Formula, Symmetry, System, Method, Remark, Result
Hf4Ir3Zn, I4/mmm, "neutral B interstitial, 32-atom cell, from the pure elements", r2SCAN meta-GGA, -, E_f -0.35 eV
Bi₄Te₃S₃, Pmn2₁, -, HSE06+D3, -, mass per unit volume 6.940 g cm⁻³; average nearest-neighbor distance ⟨dNN⟩ 2.739 Å; a-axis lattice constant 4.145 Å; b-axis lattice constant 13.23 Å; c lattice constant 11.48 Å; average distance from S to its 3 nearest neighbors 2.804 Å
Ti₂CrCo, P4/mmm, "neutral Ti-site vacancy, 32-atom supercell, elemental reference states", r2SCAN meta-GGA, -, E_f 1.41 eV
IrRh₅Al₆, C2/m, "Zn at the Al position (next to 2 Ir and 6 Rh), 1/18 substitution", PET-OMAD-S (machine-learned potential), -, substitution energy E_sub 0.98 eV
Sc₂RuCo(110) slab, P4/mmm, 8.8 Å thick film, HISS, doubtful: it includes the strain energy of another functional's geometry, surface energy per unit area 2.29 J m-2
Fe2Au4Pd3, C2/m, -, TASK, -, magnetization M 0.84 μ_B/atom
PoI₄, P-1, "Se at the I position (2-fold site), 1/24 substitution", HSE06+D3(BJ), doubtful, calculated maximum gap around the Fermi energy 1.350 eV
Ca₂AgAl₇, P-4m2, "Cu at the Ag position, 1/4 substitution", HSE06 hybrid DFT, -, substitution energy E_sub 0.05 eV
FrLuSe2, -, "(11-20) film, about 8 Å thick (on the ordered crystal's own axes), with Cs for the outermost Fr", DFT (PBEsol), -, electron affinity χ 2.20 eV
GaB₂P₃, Cm, "neutral P-site vacancy (site 1 of 6), 24-atom supercell, elemental reference states", SevenNet-0+D3(BJ) (machine-learned potential), "doubtful: the cell, or its vacuum, may be too small for this result", E_f 3.79 eV
LaAuO(101) slab, P4/nmm, 7.0 Å thick film, HSE12s, -, IP 3.87 eV
AlBiS₂(110) slab, P2/c, 9.6 Å thick film, rev-vdW-DF2, -, electron affinity χ 4.86 eV
Sc₂InN₃(001) slab, Cmcm, 9.1 Å thick film, TASK, -, calculated smallest direct gap 2.459 eV
Y₂ScAlN₄, I-4, "neutral Al-site vacancy, 40-atom supercell", DFT (PBEsol), "doubtful: the moment doesn't fit the electron count, so bands are partly filled on this k-mesh", total spin moment per cell 2.848 Bohr magnetons; maximum site-projected spin moment 0.263 Bohr magnetons
Sr5CaZn4, P4/mmm, "(101) surface, 11.3 Å film", HSE06 hybrid DFT, doubtful: it includes the strain energy of another functional's geometry, surface energy per unit area 0.62 J m-2
antifluorite Rb₂O, -, "neutral O-site vacancy, 24-atom supercell", DD-r2SCANH, -, calculated maximum gap around the Fermi energy 2.042 eV; calculated gap between the highest occupied and lowest unoccupied levels 1.793 eV